First-principles data

Formula	Symmetry	Functional	Unit cell dimension a [Å]	Length of lattice vector c [Å]	Calculated density [g/cm^3]	avg. NN distance r_NN [Å]	Smallest first-neighbour distance of tin [Å]	d_max from Sn to its first coordination shell [Å]
MnSnO3	R3c	DFT-PBEsol	5.368	14.09	6.282	2.062	2.061	2.136